Simulation summary

Calculations on Cs2N2Cl (space group C2/m) with r2SCAN, with a whole hole (remark: may be 1 to 2 eV off in a magnet with no gap) yield a first peak of the N K edge with a whole hole of 399.3 eV, a first inflection of the N K edge with a whole hole of 398.9 eV and a tallest peak of the N K edge with a whole hole of 399.3 eV.